DFT results

formula & case & method & remark & reaction energy E_rxn, non-interacting separate adsorbates [eV] \\
\hline
reaction Ru(cymene)(chd)* → Ru(cyclo[C(C(CH3)2)CHCHC(CH3)CHCH])(chd)* + H* on Ru(10-11) & chd: 1,3-cyclohexadiene, cymene: p-cymene & rev-vdW-DF2 & this method puts whole depositions too far uphill & -3.09 \\
SiHF* → SiH* + F* on Mo(321) & - & rev-vdW-DF2 & not checked against measurements & -0.52 \\